crystal & case & method & remark & quadrupole coupling C_Q of ¹⁷O [MHz] & field-gradient asymmetry η \\
\hline
a-InGaZnO4 & O atom (bonded to 3 In and 1 Ga; 3.92 Å from the defect) at an O vacancy holding one H (charge +1; as H on metal; the missing O was bonded to 2 Ga and 1 Zn; nearest metals Ga at 1.8 Å, Zn at 2.0 Å, Ga at 2.8 Å, In at 2.9 Å and In at 3.4 Å) & r2SCAN & such values missed their lab check; a learned potential made the glass; includes a lasting rearrangement of the glass & -2.37 & 0.69 \\